Simulation summary

Within r2SCAN+rVV10, a surface Ru atom (bonded to 9 Ru, and to Cl of the adsorbate; 1.2 Å below the adsorbate-free surface's top heavy atom) beside intact adsorbed GaCl3 on Ru(0001) with one hcp-bound O atom per four top-layer Ru atoms (2×2 periodicity) (coverage 0.99 per nm²) (remark: at best metastable, as a reacted form is lower) is found to have a Ru-Ru bond length (min) of 2.58 Å, an upper end of the Ru–Ru bond-length range of 2.73 Å and a substrate–adsorbate bond distance d(Ru–Cl) of 2.48 Å.